r2SCAN ΔSCF on r2SCAN+rVV10 geometries run on clean monoclinic HfO2(001) surface, F atom (in C4F4; bonded to C, and to Hf of the surface) of reacted hexafluorobutadiene (split into C4F4 (on Hf and O) and 2 × F (on Hf)), adsorbed at a surface density of 0.95 × 10¹⁴ per cm² (remark: not checked against measurements; the surface is metastable, as it has a lower form; other products may be lower) finished: F 1s binding energy shift with respect to the F–C (1.31 Å) F of the free C4F6 molecule = -3.19 eV, initial-state part of the F 1s shift (relative to F bonded to C in gaseous C4F6, F-C 1.31 Å) = -0.91 eV, final-state (screening) part of the F 1s shift (relative to F bonded to C in gaseous C4F6, F-C 1.31 Å) = -2.28 eV
r2SCAN ΔSCF on r2SCAN+rVV10 geometries run on hydroxylated wurtzite ZnO(0001), with 5.6 bridging OH per nm², F atom (bonded to Zn of the surface; accepting 2 H bonds from O) of reacted NF3 (split into NO (with O from the slab, on O) and 3 × F (on Zn)), coverage 0.92 per nm² (remark: not checked against measurements; the slab has an unscreened polarization field; other products may be lower) finished: EB(F 1s) − EB(F 1s, F bonded to N in NF3 gas) = -7.15 eV, F 1s binding-energy shift excluding final-state relaxation, relative to F bound to N in gaseous NF3 = -5.32 eV, final-state term of ΔBE(F 1s) vs. gas-phase NF3 (reference F bonded to N) = -1.83 eV